Calculated properties

CaMo₂O₅ (P2₁/m, No. 11), (100)-plane biaxial strain: +1.5%
functional: PET-MAD-S 1.6 (machine-learned potential)
volume: 13.1 Å³/atom

InGaB₂N₄ (Amm2, No. 38)
functional: PET-OMat-S+D3(BJ) (machine-learned potential)
volume: 9.3 Å³/atom

K₂PdClBr₃ (Amm2, No. 38)
functional: MACE-MPA-0 (machine-learned potential)
volume: 35.7 Å³/atom

Sc₂InAlN₄ (Cmmm, No. 65)
functional: PET-OMAD-S (machine-learned potential)
volume: 10.8 Å³/atom

Sc₃AlC (Cmmm, No. 65)
functional: PBEsol
volume: 17.9 Å³/atom

SnGe₅Se₅Te (P3m1, No. 156), at a pressure of 1.5 GPa
functional: B3LYP
remark: doubtful: it relaxed to a cell whose proportions differ from the given one's by over 8%
volume: 26.8 Å³/atom

MgY₃N (Pm3̄m, No. 221)
functional: PBEsol+SOC
volume: 22.4 Å³/atom

YAuNiGe₂ (I4̄m2, No. 119)
functional: PBEsol
volume: 17.4 Å³/atom